Relaxed structures from a DFT study of Zr on Si's site at the perfect 60° dislocation in Si (Fd-3m)

They can include metastable forms and reference structures, such as a clean host or a free molecule. Learned potentials proposed many of the starting structures, and made any amorphous part.

The defect in the dipole's cell (Si575Zr, charge +2), relaxed in r2SCAN:
576
Lattice="18.2425 -18.9558 -1.0481 21.6862 18.9558 0.6063 0 0 15.3992" pbc="T T T"
Si 17.628 -2.762 -0.057
Si 23.802 -0.439 -0.122
Si 25.931 0.408 -0.086
Si 19.807 -16.199 -0.004
Si 15.423 -15.433 0.025
Si 22.096 -15.402 0.014
Si 15.474 -3.597 0.003
Si 22.098 -3.577 -0.017
Si 24.309 -2.769 0.016
Si 15.614 -13.084 0.112
Si 22.265 -13.035 0.066
Si 17.824 -12.255 0.073
Si 24.541 -12.275 0.112
Si 17.878 -9.895 0.097
Si 24.588 -9.881 0.113
Si 20.091 -9.093 0.078
Si 13.493 -6.835 0.134
Si 20.04 -6.73 0.052
Si 26.84 -6.664 0.141
Si 15.638 -5.951 0.079
Si 22.253 -5.94 0.058
Si 11.296 -3.176 0.137
Si 13.529 -9.154 0.158
Si 26.847 -9.086 0.178
Si 29.094 -5.779 0.212
Si 29.096 -3.331 0.181
Si 11.328 -9.89 0.322
Si 10.893 -0.927 0.328
Si 31.526 -2.636 0.355
Si 32.201 -0.322 0.447
Si 9.125 -6.147 0.465
Si 38.783 -0.425 0.502
Si 34.475 0.402 0.51
Si 6.912 -6.797 0.586
Si 9.143 -3.861 0.582
Si 4.992 -2.741 0.749
Si 34.87 2.744 0.667
Si 30.737 3.814 0.836
Si 33 6.76 0.853
Si 5.431 -0.406 0.962
Si 7.707 0.315 1.035
Si 1.133 0.413 0.962
Si 30.785 6.102 0.962
Si 8.399 2.622 1.133
Si 28.597 9.85 1.107
Si 28.582 3.094 1.235
Si 26.487 6.706 1.223
Si 26.422 9.052 1.249
Si 10.846 3.29 1.347
Si 10.842 5.742 1.303
Si 13.088 9.055 1.326
Si 24.303 13.072 1.338
Si 17.681 5.91 1.444
Si 24.313 5.914 1.393
Si 13.097 6.63 1.37
Si 19.892 6.707 1.441
Si 19.839 9.071 1.404
Si 15.344 9.858 1.381
Si 22.05 9.876 1.373
Si 22.098 12.237 1.391
Si 15.39 12.254 1.377
Si 17.663 13.019 1.412
Si 24.46 15.423 1.414
Si 29.043 0.843 1.46
Si 15.631 2.725 1.508
Si 17.843 3.545 1.532
Si 24.481 3.564 1.501
Si 17.828 15.388 1.459
Si 20.113 16.186 1.468
Si 22.325 2.734 1.561
Si 13.979 -0.454 1.677
Si 16.12 0.389 1.675
Si 20.528 -0.422 1.754
Si 22.702 0.391 1.78
Si 16.481 -16.235 1.934
Si 18.727 -15.401 1.924
Si 18.751 -3.572 1.886
Si 14.377 -2.804 1.922
Si 20.938 -2.769 1.885
Si 27.132 -0.343 1.879
Si 18.914 -13.042 1.989
Si 14.565 -12.26 2.047
Si 21.155 -12.243 1.99
Si 21.21 -9.876 2.004
Si 16.789 -9.098 2.027
Si 23.45 -9.091 2.027
Si 16.732 -6.745 2.006
Si 23.411 -6.713 1.996
Si 18.918 -5.932 1.968
Si 25.647 -5.905 2.042
Si 12.362 -3.904 2.042
Si 25.533 -3.525 1.974
Si 27.774 -2.645 2.044
Si 14.604 -9.924 2.081
Si 27.973 -9.928 2.122
Si 12.434 -6.186 2.111
Si 30.231 -6.633 2.156
Si 32.518 -5.884 2.25
Si 10.232 -9.161 2.284
Si 32.638 -3.495 2.285
Si 34.983 -2.762 2.343
Si 31.226 0.685 2.338
Si 10.228 -6.862 2.353
Si 35.485 -0.428 2.43
Si 37.753 0.379 2.443
Si 5.867 -5.967 2.53
Si 8.128 -2.949 2.539
Si 5.942 -3.639 2.639
Si 33.939 3.621 2.635
Si 31.737 2.942 2.711
Si 34.045 5.947 2.75
Si 10.847 -0.89 2.773
Si 2.18 -0.392 2.889
Si 4.469 0.41 2.928
Si 29.708 6.823 2.937
Si 8.567 -0.666 2.954
Si 4.945 2.746 2.987
Si 29.695 9.126 3.011
Si 7.294 3.466 3.058
Si 7.416 5.856 3.094
Si 27.543 6.038 3.196
Si 9.707 6.594 3.204
Si 11.963 9.892 3.235
Si 25.328 9.896 3.17
Si 25.355 12.233 3.23
Si 12.157 2.627 3.33
Si 27.639 3.719 3.284
Si 14.29 5.875 3.317
Si 23.204 6.721 3.311
Si 16.484 9.069 3.316
Si 23.145 9.075 3.285
Si 18.722 9.858 3.328
Si 18.773 12.227 3.335
Si 21.013 13.028 3.325
Si 14.409 3.494 3.399
Si 21.018 5.911 3.368
Si 16.526 6.689 3.356
Si 21.189 15.39 3.384
Si 23.429 16.227 3.36
Si 12.694 0.308 3.506
Si 19.005 2.746 3.481
Si 25.558 2.785 3.459
Si 21.192 3.552 3.465
Si 17.223 -0.422 3.645
Si 23.894 -0.407 3.736
Si 19.387 0.398 3.65
Si 19.8 -16.196 3.843
Si 15.486 -3.599 3.85
Si 22.103 -3.564 3.832
Si 11.223 -2.991 3.849
Si 17.635 -2.766 3.801
Si 26.048 0.473 3.78
Si 15.452 -15.433 3.877
Si 22.088 -15.396 3.86
Si 22.262 -13.031 3.914
Si 17.831 -12.253 3.923
Si 17.882 -9.892 3.946
Si 20.095 -9.089 3.927
Si 20.044 -6.723 3.899
Si 15.64 -5.954 3.936
Si 22.259 -5.931 3.907
Si 24.318 -2.752 3.866
Si 15.62 -13.078 3.955
Si 24.538 -12.271 3.959
Si 24.587 -9.879 3.961
Si 13.541 -9.178 4.038
Si 26.846 -9.085 4.027
Si 13.51 -6.868 4.04
Si 26.837 -6.662 3.988
Si 29.081 -3.329 4.013
Si 29.09 -5.777 4.052
Si 11.335 -9.901 4.178
Si 31.509 -2.656 4.202
Si 9.138 -6.089 4.303
Si 32.096 -0.331 4.257
Si 34.419 0.402 4.339
Si 6.925 -6.751 4.429
Si 9.139 -3.792 4.408
Si 38.793 -0.429 4.359
Si 34.911 2.733 4.53
Si 5.016 -2.743 4.609
Si 30.802 3.787 4.715
Si 33.011 6.748 4.71
Si 5.529 -0.418 4.849
Si 1.121 0.417 4.809
Si 30.797 6.084 4.826
Si 7.875 0.294 4.97
Si 8.43 2.629 4.992
Si 28.601 9.897 4.955
Si 26.423 6.867 5.081
Si 26.395 9.175 5.098
Si 28.723 2.962 5.235
Si 10.86 3.298 5.205
Si 10.848 5.746 5.158
Si 24.299 5.946 5.243
Si 13.101 6.632 5.222
Si 13.09 9.056 5.178
Si 15.346 9.857 5.232
Si 22.056 9.874 5.22
Si 22.102 12.237 5.24
Si 15.393 12.25 5.23
Si 24.312 13.062 5.176
Si 17.684 5.908 5.296
Si 19.899 6.705 5.289
Si 19.843 9.071 5.252
Si 17.666 13.015 5.263
Si 17.833 15.382 5.31
Si 24.475 15.418 5.264
Si 20.115 16.184 5.317
Si 15.632 2.729 5.361
Si 22.311 2.752 5.414
Si 17.855 3.542 5.392
Si 24.454 3.595 5.36
Si 13.849 -0.495 5.502
Si 16.02 0.38 5.514
Si 20.547 -0.415 5.59
Si 22.709 0.408 5.602
Si 18.76 -3.57 5.741
Si 20.945 -2.762 5.736
Si 16.494 -16.234 5.793
Si 18.737 -15.403 5.781
Si 18.916 -13.042 5.842
Si 21.157 -12.242 5.843
Si 23.413 -6.709 5.846
Si 18.93 -5.929 5.82
Si 12.292 -3.728 5.806
Si 25.539 -3.516 5.822
Si 14.382 -2.803 5.761
Si 27.239 -0.337 5.75
Si 14.59 -12.27 5.904
Si 14.627 -9.944 5.942
Si 21.211 -9.873 5.855
Si 16.799 -9.093 5.878
Si 23.451 -9.089 5.878
Si 16.745 -6.737 5.857
Si 12.389 -6.053 5.927
Si 25.65 -5.899 5.892
Si 27.789 -2.653 5.893
Si 27.973 -9.922 5.971
Si 30.229 -6.622 6.003
Si 10.242 -9.132 6.123
Si 32.519 -5.881 6.1
Si 32.641 -3.493 6.133
Si 10.223 -6.831 6.193
Si 34.985 -2.762 6.19
Si 31.364 0.653 6.243
Si 35.464 -0.426 6.26
Si 37.746 0.382 6.286
Si 5.883 -5.944 6.387
Si 8.19 -2.94 6.414
Si 29.085 0.9 6.399
Si 5.986 -3.617 6.503
Si 34 3.631 6.499
Si 31.816 2.941 6.582
Si 34.069 5.957 6.606
Si 2.16 -0.396 6.721
Si 4.43 0.417 6.739
Si 4.939 2.749 6.828
Si 29.713 6.865 6.772
Si 29.703 9.163 6.85
Si 8.77 -0.716 6.911
Si 7.291 3.48 6.898
Si 7.413 5.865 6.939
Si 27.589 3.907 7.021
Si 27.508 6.189 7.001
Si 25.317 9.946 7.042
Si 9.706 6.601 7.053
Si 23.147 9.089 7.144
Si 11.963 9.899 7.084
Si 25.359 12.273 7.091
Si 12.158 2.598 7.187
Si 14.289 5.869 7.169
Si 21.025 5.919 7.225
Si 16.524 6.686 7.206
Si 23.209 6.731 7.175
Si 16.484 9.067 7.166
Si 18.723 9.856 7.177
Si 18.773 12.225 7.186
Si 21.012 13.025 7.174
Si 21.183 15.387 7.233
Si 23.421 16.218 7.203
Si 19.035 2.754 7.347
Si 25.593 2.799 7.276
Si 14.404 3.486 7.25
Si 21.233 3.564 7.345
Si 12.759 0.286 7.43
Si 17.23 -0.411 7.465
Si 19.411 0.404 7.487
Si 17.633 -2.754 7.646
Si 23.835 -0.401 7.565
Si 25.97 0.455 7.578
Si 19.808 -16.202 7.7
Si 15.47 -15.433 7.743
Si 22.096 -15.403 7.716
Si 15.48 -3.588 7.705
Si 22.11 -3.558 7.682
Si 24.322 -2.74 7.712
Si 15.628 -13.081 7.817
Si 22.266 -13.034 7.767
Si 24.542 -12.273 7.813
Si 17.835 -12.25 7.776
Si 17.885 -9.889 7.799
Si 24.59 -9.878 7.813
Si 20.098 -9.085 7.78
Si 13.501 -6.822 7.834
Si 20.048 -6.72 7.753
Si 26.842 -6.653 7.838
Si 15.645 -5.941 7.78
Si 22.262 -5.925 7.758
Si 11.301 -3.165 7.837
Si 13.543 -9.14 7.858
Si 26.848 -9.08 7.878
Si 29.095 -5.767 7.906
Si 29.099 -3.312 7.866
Si 11.342 -9.866 8.021
Si 10.893 -0.918 8.028
Si 31.535 -2.646 8.057
Si 9.132 -6.127 8.166
Si 38.786 -0.426 8.214
Si 32.21 -0.338 8.158
Si 34.486 0.395 8.218
Si 6.916 -6.763 8.285
Si 9.147 -3.844 8.282
Si 4.993 -2.742 8.447
Si 34.936 2.731 8.397
Si 30.816 3.859 8.526
Si 33.026 6.786 8.549
Si 5.43 -0.407 8.661
Si 7.706 0.314 8.733
Si 1.136 0.409 8.668
Si 30.81 6.145 8.661
Si 8.396 2.622 8.831
Si 28.599 9.893 8.806
Si 29.045 0.986 8.877
Si 26.417 6.896 8.941
Si 10.844 3.29 9.046
Si 28.637 3.255 8.951
Si 10.842 5.742 9.002
Si 13.089 9.055 9.025
Si 26.388 9.196 8.96
Si 24.305 13.068 9.039
Si 17.684 5.914 9.144
Si 24.316 5.945 9.105
Si 13.097 6.63 9.069
Si 19.896 6.71 9.141
Si 19.841 9.075 9.104
Si 15.346 9.857 9.082
Si 22.051 9.88 9.073
Si 22.098 12.24 9.091
Si 15.392 12.252 9.081
Si 17.666 13.018 9.114
Si 24.46 15.42 9.113
Si 15.635 2.729 9.209
Si 17.848 3.549 9.235
Si 24.59 3.596 9.24
Si 17.831 15.387 9.164
Si 20.116 16.185 9.171
Si 22.404 2.768 9.296
Si 13.98 -0.448 9.379
Si 16.121 0.394 9.378
Si 20.564 -0.401 9.46
Si 27.226 -0.278 9.526
Si 22.751 0.422 9.482
Si 18.738 -15.401 9.635
Si 18.763 -3.558 9.588
Si 14.382 -2.796 9.623
Si 20.954 -2.751 9.585
Si 16.497 -16.238 9.658
Si 18.92 -13.039 9.693
Si 14.573 -12.253 9.747
Si 21.161 -12.237 9.692
Si 21.217 -9.868 9.705
Si 16.794 -9.091 9.728
Si 23.456 -9.079 9.727
Si 16.739 -6.737 9.707
Si 23.423 -6.696 9.694
Si 18.926 -5.921 9.669
Si 25.66 -5.882 9.741
Si 12.367 -3.892 9.742
Si 25.556 -3.491 9.667
Si 27.802 -2.607 9.737
Si 14.608 -9.918 9.782
Si 27.973 -9.927 9.82
Si 12.444 -6.171 9.811
Si 30.23 -6.629 9.852
Si 10.251 -9.129 9.981
Si 32.518 -5.885 9.954
Si 32.636 -3.497 9.992
Si 34.981 -2.762 10.048
Si 31.171 0.74 9.976
Si 10.239 -6.835 10.055
Si 35.472 -0.427 10.148
Si 5.866 -5.959 10.239
Si 8.128 -2.945 10.243
Si 37.747 0.379 10.154
Si 5.941 -3.633 10.344
Si 33.965 3.634 10.332
Si 31.758 2.967 10.413
Si 34.052 5.956 10.447
Si 10.845 -0.888 10.474
Si 2.185 -0.397 10.593
Si 4.473 0.407 10.63
Si 29.737 6.903 10.624
Si 8.566 -0.663 10.655
Si 4.946 2.744 10.689
Si 29.712 9.19 10.709
Si 7.295 3.465 10.758
Si 7.416 5.855 10.794
Si 27.523 6.274 10.869
Si 9.707 6.595 10.903
Si 11.963 9.894 10.932
Si 25.315 9.928 10.917
Si 12.153 2.627 11.027
Si 27.807 4.038 10.969
Si 14.289 5.876 11.016
Si 23.201 6.729 11.026
Si 16.484 9.069 11.017
Si 23.14 9.084 10.992
Si 18.723 9.858 11.029
Si 18.775 12.227 11.037
Si 25.349 12.257 10.953
Si 21.015 13.027 11.028
Si 14.404 3.494 11.095
Si 21.016 5.917 11.073
Si 16.525 6.689 11.056
Si 21.19 15.389 11.087
Si 23.433 16.22 11.065
Si 12.692 0.309 11.206
Si 19.017 2.749 11.179
Si 25.743 2.879 11.233
Si 21.208 3.56 11.171
Si 17.228 -0.421 11.343
Si 19.397 0.402 11.348
Si 23.953 -0.366 11.443
Si 19.808 -16.197 11.55
Si 15.485 -3.602 11.549
Si 22.127 -3.534 11.532
Si 17.636 -2.765 11.501
Si 26.144 0.509 11.484
Si 15.437 -15.431 11.587
Si 22.093 -15.396 11.564
Si 22.264 -13.03 11.615
Si 17.831 -12.249 11.623
Si 17.886 -9.886 11.646
Si 20.101 -9.079 11.627
Si 20.056 -6.709 11.598
Si 15.635 -5.959 11.636
Si 22.274 -5.91 11.606
Si 11.221 -2.989 11.551
Si 24.357 -2.726 11.571
Si 15.618 -13.076 11.657
Si 24.54 -12.27 11.659
Si 24.589 -9.878 11.66
Si 13.524 -9.193 11.737
Si 26.846 -9.084 11.725
Si 13.503 -6.879 11.739
Si 26.837 -6.661 11.686
Si 29.088 -3.333 11.704
Si 29.088 -5.78 11.75
Si 11.313 -9.925 11.874
Si 31.493 -2.646 11.897
Si 32.006 -0.299 11.933
Si 9.138 -6.088 12.008
Si 34.364 0.422 12.034
Si 6.924 -6.75 12.136
Si 9.137 -3.791 12.111
Si 38.794 -0.431 12.062
Si 34.885 2.745 12.245
Si 5.017 -2.744 12.315
Zr 28.516 1.983 12.324
Si 30.541 3.744 12.289
Si 32.973 6.715 12.398
Si 1.123 0.417 12.51
Si 30.751 6.039 12.502
Si 5.532 -0.419 12.553
Si 7.877 0.293 12.672
Si 8.431 2.628 12.693
Si 28.6 9.9 12.666
Si 26.436 6.856 12.85
Si 26.398 9.168 12.832
Si 10.859 3.298 12.905
Si 10.848 5.746 12.857
Si 24.304 5.946 12.949
Si 13.1 6.633 12.921
Si 13.089 9.056 12.877
Si 15.345 9.856 12.933
Si 22.052 9.875 12.926
Si 15.392 12.249 12.932
Si 22.101 12.238 12.944
Si 24.311 13.062 12.901
Si 17.679 5.907 12.995
Si 19.893 6.705 12.993
Si 19.839 9.071 12.956
Si 17.665 13.014 12.964
Si 17.832 15.38 13.013
Si 24.476 15.418 12.976
Si 20.114 16.183 13.019
Si 15.622 2.725 13.053
Si 22.333 2.758 13.11
Si 17.843 3.539 13.08
Si 24.492 3.591 13.091
Si 13.845 -0.501 13.199
Si 16.015 0.376 13.209
Si 20.562 -0.413 13.281
Si 22.731 0.415 13.306
Si 18.762 -3.569 13.438
Si 20.949 -2.761 13.434
Si 16.484 -16.234 13.494
Si 18.73 -15.403 13.481
Si 18.913 -13.042 13.541
Si 21.155 -12.243 13.541
Si 23.412 -6.712 13.546
Si 18.93 -5.929 13.518
Si 12.286 -3.741 13.505
Si 25.545 -3.53 13.528
Si 14.375 -2.811 13.46
Si 27.246 -0.399 13.533
Si 14.572 -12.275 13.599
Si 14.618 -9.95 13.639
Si 21.21 -9.875 13.554
Si 16.793 -9.096 13.576
Si 23.45 -9.092 13.576
Si 16.743 -6.741 13.556
Si 12.379 -6.069 13.627
Si 25.649 -5.91 13.594
Si 27.805 -2.699 13.6
Si 27.973 -9.923 13.67
Si 30.228 -6.622 13.704
Si 10.222 -9.165 13.822
Si 32.515 -5.873 13.796
Si 32.633 -3.48 13.829
Si 10.213 -6.858 13.891
Si 34.978 -2.756 13.886
Si 35.439 -0.417 13.944
Si 31.296 0.676 13.938
Si 37.731 0.383 13.978
Si 5.883 -5.952 14.096
Si 8.188 -2.944 14.117
Si 5.985 -3.624 14.208
Si 31.645 2.98 14.204
Si 33.88 3.639 14.171
Si 34.044 5.953 14.301
Si 2.163 -0.393 14.421
Si 4.432 0.419 14.439
Si 29.054 0.747 14.522
Si 4.944 2.749 14.53
Si 27.73 3.536 14.482
Si 29.677 6.799 14.462
Si 29.686 9.108 14.547
Si 8.769 -0.72 14.613
Si 7.295 3.48 14.599
Si 7.415 5.865 14.639
Si 27.547 5.896 14.652
Si 9.707 6.601 14.752
Si 23.146 9.082 14.844
Si 11.963 9.899 14.782
Si 25.329 9.914 14.778
Si 25.365 12.251 14.811
Si 12.156 2.594 14.886
Si 14.401 3.483 14.948
Si 14.286 5.867 14.868
Si 21.018 5.914 14.924
Si 16.521 6.684 14.905
Si 23.204 6.725 14.878
Si 16.482 9.064 14.866
Si 18.719 9.854 14.879
Si 18.771 12.223 14.887
Si 21.009 13.024 14.876
Si 21.182 15.386 14.933
Si 23.419 16.224 14.906
Si 19.01 2.746 15.028
Si 25.611 2.759 15.003
Si 21.199 3.553 15.021
Si 12.757 0.281 15.128
Si 17.224 -0.419 15.156
Si 19.404 0.398 15.175
